Calculated properties

gas-phase dissociative ionization e⁻ + InMeF2 → InMeF⁺ + F + 2 e⁻; CCSD(T)//ωB97X-D3(BJ) (remark: not checked against measurements); thermodynamic energy threshold E_thr at 0 K 12.02 eV
the gas-phase dissociation CoCl2(NMe3) → CoCl(NMe3) + Cl; PBE0-D3(BJ)//ωB97X-D3(BJ) (remark: not checked against measurements); bond dissociation energy D_0 3.84 eV
regular Si-O bond near the interface of SiO2 on Si0.5Ge0.5(001) strained to Si, 0.6 Å into the Si0.5Ge0.5 from interface 1, total charge 0, reaction: Si-O + H2 → Si-H + H-O; r²SCAN + transition-state theory with a kT/h prefactor (remark: one path at one site in one model; the reactants have a lower arrangement; not checked against measurements); log10 of the forward rate constant (s⁻¹) from the ZPE-corrected barrier at 125 °C -16.5; log10 of the forward rate constant (s⁻¹) from the ZPE-corrected barrier at 400 °C -4.2
CH3CH2I(a) → CH2CH2I(a) + H(a) on the W(110) facet; harmonic transition-state theory on RPBE//rev-vdW-DF2 (remark: further bonds break past the saddle); log10(k_f/s⁻¹) at 200 °C 10.1; log10(k_f/s⁻¹) at 300 °C 10.5; log10(k_f/s⁻¹) at 400 °C 10.7; common logarithm of the rate constant of the back reaction in s⁻¹ per site, at 300 °C and unit coverages 8.8; log₁₀ of the surface reaction probability per collision from the gas phase at 300 °C -1.5
gaseous SiF(OMe), name: fluoro(methoxo)silicon; binary-encounter-Bethe (BEB) theory on Hartree-Fock orbitals with an ωB97M-V threshold (remark: not checked against measurements); total electron ionization cross section at 100 eV 7.64 Å²; total electron ionization cross section at 200 eV 6.38 Å²; total electron ionization cross section at 500 eV 3.91 Å²; total electron ionization cross section at 1000 eV 2.41 Å²
the gas-phase dissociation GaMeBr → GaBr + CH3; r²SCAN-D4//ωB97X-D3(BJ) (remark: not checked against measurements); bond dissociation energy D_0 0.89 eV
α-cristobalite SiO2(101) with 4.9 single silanols per nm², band of the O-H stretch of OH bonded to Si (3 modes per cell) at the reacting site before the step O-H* + Si(nPr)(OMe)3 → O-Si(nPr)(OMe)2* + MeOH, 1.6 nm² cell; rev-vdW-DF2; average bond length for the stretching mode 0.976 Å
gas-phase ligand exchange Mo(CH2CHCH2)Cp(CO)2 + Si2H6 → MoHCp(CO)2 + CH2CHCH2SiH2SiH3; ωB97X-D3(BJ); entropy of activation at 298 K with respect to the free reactants (singlet channel, 1 bar standard state) -170.4 J/(mol K); ZPVE term in the enthalpy barrier for the singlet channel with respect to infinitely separated reactants 2.6 kJ/mol
CH4(a) → CH3(a) + H(a) on the Rh(111) facet; rev-vdW-DF2 (remark: this method missed its lab check); forward activation barrier from the adsorbed reactant 0.62 eV; apparent activation barrier, referenced to the gas-phase reactant 0.47 eV
N adatom on a freestanding 2H-MoSe2 monolayer; r²SCAN+rVV10; thermodynamically stable charge state with the Fermi level at mid-gap 0.00 e
SeHCl⁺ → Cl⁺ + SeH in the gas phase; ωB97M-V//ωB97X-D3(BJ) (remark: not checked against measurements); dissociation energy D_0 6.04 eV
LiPdIn2 [Fm-3m], r2SCAN structure; LAK; average carrier speed at the Fermi level 13.0 ×10⁵ m/s
CH2C(C)CH2* → CH2CCH2* + C* step on the Al-terminated (001) facet of θ-CuAl2; rev-vdW-DF2 (remark: this method missed its lab check; the surface itself rearranges; the saddle has no imaginary mode on a rigid slab; a much lower path may exist); forward activation barrier from the adsorbed reactant 1.79 eV
clean (111) surface of platinum, reaction BuSH → C4H9S* + H* (by C-H scission; BuSH = butanethiol), 1.07 nm² cell; optB88-vdW//r²SCAN+rVV10 (remark: r2SCAN+rVV10 missed its lab check on barriers; its electronic state is in doubt); energy barrier with respect to the adsorbed state 1.04 eV; TS energy relative to separated reactants -0.69 eV
Rh6Sn4B [P63/mmc], r2SCAN structure; HSE06 + Boltzmann transport with a constant mean free path (remark: the same calculation in r2SCAN missed its lab check; a component's sign depends on the scattering that is assumed; so anisotropic that a polycrystal's value can lie far from the mean); ordinary R_H (B ∥ a, B → 0, 295 K) 9.24 ×10⁻¹⁰ m³/C; weak-field ordinary Hall constant at 295 K for a c-axis field (positive if hole-like) -0.710 ×10⁻¹⁰ m³/C; orientationally averaged weak-field ordinary Hall coefficient at 295 K 5.92 ×10⁻¹⁰ m³/C
nitrogen vacancy near the Al2SiO5/GaN(0001) interface, 1.5 Å into the GaN from interface 1, the Ga face, (0001), of GaN against Al2SiO5, total charge +2, reaction: H in the N vacancy → the vacancy + H on a nearby anion; HISS (remark: one path at one site in one model; not checked against measurements); barrier for the forward reaction 2.44 eV; reverse barrier 1.48 eV; ΔE = E_final − E_initial 0.96 eV
fluorinated monoclinic HfO2(001), with 7.6 bridging F per nm², recoil ejection of O from the surface, kick along the outward normal to the O atom, which has 2 O-Hf bonds to the surface and lies 0.21 Å below the highest atom, 1.06 nm² cell at 0 K; RPBE on r²SCAN geometries (remark: not checked against measurements); energy cost of removing a neutral oxygen atom with all atomic positions fixed 9.17 eV
hexagonal tantalum nitride [P-6m2], B trapped at a vacancy of Ta, B next to 2 N, including the vacancy's formation, B taken from α-rhombohedral B, removed Ta referred to the pure element; r²SCAN+rVV10 on rescaled r²SCAN geometries (remark: not checked against measurements); solution energy without ZPE correction 5.27 eV
gas-phase reaction between AlCl3 and SiCl3 yielding AlCl2 and SiCl4 by abstraction; ωB97X-D3(BJ); net atomic charge of Al in the first product by Hirshfeld partitioning 0.41 e; length of the newly formed Si–Cl bond in the second product 2.02 Å; Mayer bond index for the Si-Cl bond formed in the second product 1.25; Hirshfeld charge on Si in the second product 0.34 e
4H-SiC(0001), with one OH on each top Si atom, ordered monolayer of the silanetriol C18H40O3Si (O-H* + R-Si(OH)3 → O-Si(OH)2R* + H2O, R = octadecyl), 4.07 molecules per nm², 1 per cell; optB88-vdW on rev-vdW-DF2 geometries (remark: this kind of calculation missed its lab check; on the hexagonally stacked one of this polytype's two terraces; such changes were mostly too negative; the silanes aren't cross-linked); WF shift vs. uncoated substrate (flat-band vacuum-level step) 0.77 eV
elementary step Al(acac)(N(CH3)2)2* → Al(N(CH3)2)2* + acac* over RhAl(110) with mixed Al/Rh termination, acac: acetylacetonate; optB88-vdW//rev-vdW-DF2 (remark: this method puts whole depositions too far uphill); surface reaction energy ΔE, each adsorbate in its own cell 0.41 eV
gaseous SiCl3I, name: trichloroiodosilane; ωB97M-V//ωB97X-D3(BJ); energy of the optimised cation relative to the vertically ionised molecule -0.40 eV
Ru(0001), with a quarter layer of O in hcp hollows (2×2), C atom (in C6H6Mo; bonded to H, 2 C and Mo; one of 6 alike) of reacted Mo(C6H6)2 (split into C6H6Mo (on O and Ru) and C6H6 (with no bond to the surface)), coverage 0.99 per nm²; r²SCAN ΔSCF on r²SCAN+rVV10 geometries (remark: its lab check passed, but had no case like this; other products may be lower); C 1s core-level binding energy (CLBE, Fermi-level reference, aligned to one measured peak) 284.55 eV
nonpolar Pbcn phase of Hf0.5Zr0.5O2 with 6.25% cation-site Y and 3.12% anion-site F substitution, stress-free, one quasi-random Hf15Zr15Y2O62F2 cell; HSE06 on r²SCAN+rVV10 geometries (remark: not checked against measurements); energy relative to the polar o-phase (Pca2_1) 35.7 meV per formula unit